With PBEsol, we obtain for Sc4STe5 (C2/m) a lowest optical phonon at the zone centre (negative if imaginary) of 57.29 cm⁻¹.

Calculations on a Sb dopant on a Te site (Sb_Te) (site 3 of 8) in ordered Cd0.125Hg0.875Te (Cm) (1/24 substitution) with HSE06 yield a theoretical gap between filled and empty levels of 0.000 eV.

Calculations on a neutral vacant Pd site (Va_Pd) in YPd4Ga8 (C2/m) (supercell size: 26 atoms, reference: pure elements) with r2SCAN yield a formation energy of 1.3 eV.

Calculations on BaScTe3 (C2/m) with PET-OMAD-S+D3(BJ) (machine-learned potential) yield a formation energy of -1.2 eV per atom.

Calculations on KNaPH (P3m1) with LDA (remark: doubtful: it includes the strain energy of another functional's geometry) yield a formation energy of -0.4 eV per atom.

Calculations on a Sr dopant on a La site (Sr_La) in CaLa3Bi4 (Pm-3m) (1/12 substitution) with r2SCAN yield a lattice constant a of 6.641 Å, a mean distance from the doped site to its 6 nearest neighbours of 3.377 Å and a change in volume per atom of 0.615 %.

Calculations on a two-dimensional crystal of InSbGeTe4 (R3m) (2-layer stack) with LDA (remark: doubtful) yield an electron affinity of 5.4 eV.

With PET-OMAD-S (machine-learned potential), we obtain for Ti2ZnAl3 (P6_3/mmc) a formation energy of -0.3 eV per atom.

Calculations on Nb2VGe6 (C222) with HSE06 yield a formation energy of -0.3 eV per atom.

Calculations on Pt substituting for Ag in LaYAg2 (Fm-3m) (1 in 16) with PBEsol yield a density of states within about 0.4 eV of the Fermi level of 0.913 states/eV per atom.

With PBEsol, we obtain for Ca substituting for Sc in ScAlO3 perovskite (Pnma) (1 in 8) (remark: doubtful) a net spin moment of the cell of 0.335 μB and a largest spin moment on one atom of 0.048 μB.

With r2SCAN+rVV10, we obtain for Ti2CoCu (P4mm) a density of states within about 0.2 eV of the Fermi level of 0.875 states/eV per atom, a mean Fermi velocity of 2.327 10⁵ m/s, a spin polarisation near the Fermi level of -33.43 % and a largest spin moment on one atom of 1.462 μB.

Calculations on Cs2TeCl4Br2(100) (I4/mmm) (film 3.8 angstroms in thickness) with HSEsol yield an ionization potential of 6.8 eV.

Calculations on a neutral vacant Sc site (Va_Sc) (next to 6 Al, 2 Ir and 6 Sc) in Sc4IrAl3 (Pmmm) (supercell size: 32 atoms) with HSE06 yield a density of states within about 0.4 eV of the Fermi level of 0.321 states/eV per atom.

With PBEsol, we obtain for a neutral C interstitial in TaPd6Zn (P4/mmm) (32-atom cell, from the pure elements) a formation energy of 1.6 eV.

With r2SCAN+SOC, we obtain for Sb substituting for Hf in rock-salt HfN (Fm-3m) (1 in 27) a density of states within about 0.4 eV of the Fermi level of 0.281 states/eV per atom.

Calculations on a neutral O vacancy in Ba3In2O4S2 (I4/mmm) (33-atom cell, from the pure elements) with r2SCAN yield a formation energy of 3.3 eV.

With PBEsol, we obtain for Sr2Pd2Ga(100) (Fdd2) (film 10.1 angstroms in thickness) a mean distance to the nearest neighbour of 2.718 Å, a distance between the film's outermost nuclei of 9.503 Å and a shortest distance between two atoms of 2.465 Å.

Calculations on the (001) surface of RhPtPd4 (C2/m) (4.2 Å film) with HSE12 yield a theoretical band gap of 0.0 eV.

Calculations on InGa4Bi (F-43m) with r2SCAN yield a formation energy of 0.2 eV per atom.

With HSE06, we obtain for KNa2CrO4(100) (I-42m) (film 14.4 angstroms in thickness) a largest spin moment on one atom of 0.855 μB.

Calculations on Li2HCl (R-3m) with r2SCAN yield a mean electron effective mass of 0.48 electron masses.

With OFR2, we obtain for a Ti dopant on a Nb site (Ti_Nb) (site 1 of 2) in ZrNb2VN4 (Pmm2) (1/8 substitution) (remark: doubtful: it includes the strain energy of another functional's geometry) a substitution energy of -0.9 eV.

Calculations on a neutral vacant Co site (Va_Co) (site 1 of 2) in Co2NiCu (I-4m2) (supercell size: 32 atoms, reference: pure elements) with r2SCAN yield a formation energy of 1.4 eV.